DFT results

Cs3Y3PuO8 [R-3m] by r2SCAN+U -> convex hull distance ΔE_hull 17 meV atom⁻¹, density 5.81 g/cc